First-principles data

| Compound | Space group | Theory | Remark | Result |
|---|---|---|---|---|
| Zr3Co on top of a-SiO2 | - | DFT (r2SCAN) | a learned potential made the glass | effective metal work function 3.59 eV; work function Φ of the detached electrode 3.24 eV; unrelaxed work of separation 2.81 J m-2 |
| OSc6Sn2 | Fm-3m | DFT (r2SCAN) | - | formation energy -1.12 eV atom⁻¹ |
| junction between Si1−xSnx (x = 0.03125) and Si1−xGex (x = 0.96875), strained to Si0.5Ge0.5 (001) | - | HSE06 + SOC | - | conduction band offset ΔEc (positive if lower in the first layer) 0.612 eV; valence band offset ΔEv (positive if lower in the second layer) -0.717 eV; calculated energy gap of the first layer 0.824 eV; calculated energy gap of the second layer 0.719 eV |
| LuNbO4(010) [C2/c]/Cs2O(0001) [R-3m] heterojunction | - | r2SCAN+rVV10 with HSE06 band edges | - | valence band offset ΔEv (positive if lower in the substrate) -4.24 eV; conduction band offset ΔEc (positive if lower in the substrate) -1.31 eV |
| P4/mmm Ba2Nb5O9(001) on P63/mmc AuSn(10-11) | - | r2SCAN+rVV10 | - | interface separation energy 1.25 J m-2; shortest nearest-neighbor distance across the interface 2.65 angstrom; Φ(film) − Φ(substrate) -2.66 eV |
| YNiBi(110) [F-43m]/AlSb(110) [F-43m] stack | - | r2SCAN+rVV10 | - | interface separation energy 1.79 J m-2; shortest nearest-neighbor distance across the interface 2.62 angstrom; interfacial dipole -0.310 eV |
| Fd-3m YPt2(110) on I4/mmm Ba2PbO4(110) | - | r2SCAN+rVV10 | this method failed a lab check: work of separation | interface separation energy 2.94 J m-2 |
| ZrGe2–SiGe(100) interface | - | DFT (r2SCAN) | - | interface energy E_int 1.02 J m-2 |